First-principles data

At the GGA-PBEsol level, the band of the bend of CH bonded to two C and Ru (mixed with the C-C stretch of CH bonded to two C and Ru; the highest in wavenumber of 6 such; 2 modes per cell) at the reacting site after the step Si-H* + RuCp2 → Si-Ru(C5H5)* + CpH on Si(100)-(2×1):H with one H bonded to each Si of every dimer (1.2 nm² surface cell) (remark: not checked against measurements; the product may have lower forms; rough, from few k-points) shows a total in-plane IR intensity per cell (both components added) of 48 km/mol.